Calculations on a substitutional O impurity at the C site (site 1 of 3) in ordered W0.8Mo0.2C (P-6m2, no. 187) (with 2.86% oxygen) with vdW-DF2 yield a density of states within about 0.4 eV of the Fermi level of 0.136 states/eV per atom.
With DFT-r2SCAN, we obtain for the neutral Sc vacancy (next to 8 Au) in Sc4PtAu3 (Pmmm, no. 47) (vs. pure elements, 32 atoms/cell) a formation energy of 1.8 eV.
Calculations on a neutral S-on-Se antisite (site 2 of 3) in Zn7SSe6 (Imm2, no. 44) (vs. pure elements, 28 atoms/cell) with MACE-MPA-0 (machine-learned potential) yield a formation energy of -0.1 eV.
Calculations on Zn2Sn2PAs3 (C2) with DFT-HSE06 yield a calculated widest gap near the Fermi level of 0.945 eV and a calculated gap between filled and empty levels of 0.945 eV.
Calculations on ordered YIn0.25Ga0.75Al2 (I4/mmm, no. 139) with DFT-PBEsol yield a longitudinal speed of sound in a polycrystal of 5.596 km/s, a transverse speed of sound in a polycrystal of 3.417 km/s and an elastic Debye temperature of 420.2 K.
With DFT-PBEsol, we obtain for a substitutional I impurity at the Se site (6-fold site) in YSc6Se8 (I4/mmm, no. 139) (1 out of 16) a density of states within about 0.4 eV of the Fermi level of 0.432 states/eV per atom.
Calculations on a substitutional As impurity at the O site (site 3 of 4) in SrBi2O4 (C2/m, no. 12) (1 out of 16) with rVV10 yield a substitution energy of 4.8 eV.
Calculations on a substitutional Ni impurity at the Pt site in a sheet of PtPdTe3S (1 out of 4) with vdW-DF-cx yield a density of states within about 0.4 eV of the Fermi level of 0.464 states/eV per atom.
Calculations on ZrFe2Zn20 (Fd-3m, no. 227) with DFT-r2SCAN yield a Poisson's ratio (Hill average) of 0.251, a longitudinal speed of sound in a polycrystal of 5.158 km/s, a transverse speed of sound in a polycrystal of 2.974 km/s and an elastic Debye temperature of 407.4 K.
Calculations on a neutral F interstitial in Zn5SSe3Te (Cm) (30-atom cell) with DFT-r2SCAN yield a largest shift of a host atom of 0.239 Å.
With DFT-r2SCAN, we obtain for a neutral Ag-on-Cu antisite (site 1 of 6) in Ag5Cu6Al (Cm) (36-atom cell) a mean outward shift of the defect site's first shell of neighbours of 0.049 Å and a largest shift of a host atom of 0.102 Å.
With DFT (LDA), we obtain for a substitutional Sb impurity at the Sn site in Ca3ZnAl3Sn2 (P31m, no. 157) (1 out of 12) a density of states within about 0.4 eV of the Fermi level of 0.355 states/eV per atom.
With r2SCAN+rVV10, we obtain for In substituting for Ag in AgNCO (P21/m) (1 in 8) (remark: doubtful: it includes the strain energy of another functional's geometry) a substitution energy of -0.3 eV.
Calculations on an ultrathin sheet of CdAt2 with DFT-PBEsol yield an electron affinity of 3.8 eV.
With DFT-r2SCAN, we obtain for a (110) slab of Ta3In (P4/mmm, no. 123) (7.2 Å slab) a surface energy of 2.1 J/m2.
Calculations on a substitutional Bi impurity at the Sc site (next to 3 Si and 3 Te) in Sc8Si3Te4Se (R-3m, no. 166) (1 out of 16) with HSEsol yield a density of states within about 0.4 eV of the Fermi level of 0.255 states/eV per atom.
Calculations on the neutral Au vacancy in Au2SnSb2 (R-3m, no. 166) (vs. pure elements, 35 atoms/cell) with PET-OMat-S (machine-learned potential) yield a formation energy of 0.7 eV.
With r2SCAN-L, we obtain for LaZnSbS (R-3m, no. 166) a calculated gap between filled and empty levels of 0.000 eV.
With r2SCAN+SOC, we obtain for Cu2CdSiS4 (I-42m, no. 121) a formation energy of -0.7 eV/atom.
With rev-vdW-DF2, we obtain for the neutral Mo vacancy in TaMoS4 (P-6m2, no. 187) (24-atom host supercell) a density of states within about 0.4 eV of the Fermi level of 0.691 states/eV per atom.
With HSEsol, we obtain for a substitutional Pt impurity at the In site in Pd3In (Pm-3m, no. 221) (with 12.5% platinum) a density of states within about 0.4 eV of the Fermi level of 0.495 states/eV per atom.
With r2SCAN+rVV10, we obtain for a substitutional Pd impurity at the Pt site in PtZn3 (Pmmn, no. 59) (1 out of 8) a substitution energy of 0.2 eV.
Calculations on a neutral Mg-on-Pd antisite in Mg2Sc2Pd (I4/mmm) (25-atom cell) with DFT-r2SCAN (remark: doubtful: the average over energy may be far from the value at the Fermi level itself, and can even change the other way) yield a density of states within about 0.4 eV of the Fermi level of 0.707 states/eV per atom.
With PET-OMAD-S+D3(BJ) (machine-learned potential), we obtain for a neutral Ga self-interstitial in ordered Ga0.5Al0.5As (Pm, no. 6) (vs. pure elements, 48 atoms/cell) a formation energy of 1.9 eV.
With MS0, we obtain for a neutral Ba vacancy (14-fold site) in Ba5Sb3 (P63/mcm) (32-atom cell, Sb-rich) (remark: doubtful: it includes the strain energy of another functional's geometry) a formation energy of -0.9 eV.
With MEAM (force field), we obtain for a (001) slab of V2Pd5 (C2/c, no. 15) (10.4 Å slab) a surface energy of 2.3 J/m2.
With DFT-PBEsol, we obtain for Mg4WTe3O16 (C2, no. 5) a formation energy of -1.9 eV/atom.
With DFT-r2SCAN, we obtain for the (100) surface of BaRuZnP (P4/nmm) (7.9 Å film) a surface energy of 0.8 J/m2.
With DFT-r2SCAN, we obtain for a neutral C interstitial in Hf2InN (P63/mmc) (32-atom cell, from the pure elements) a formation energy of 1.4 eV.
With AM05, we obtain for a substitutional Au impurity at the Cu site in wurtz-stannite MgCu2SiSe4 (1 out of 8) (remark: doubtful: it includes the strain energy of another functional's geometry) a substitution energy of 0.6 eV.
Calculations on a neutral Ga-on-La antisite in LaPtGaN (P4/nmm) (32-atom cell, from the pure elements) with OFR2 (remark: doubtful: it includes the strain energy of another functional's geometry) yield a formation energy of 4.5 eV.
With rVV10, we obtain for a sheet of Mo2SeTe3 (Cm) (2 layers) a cleavage energy of 0.5 J/m2.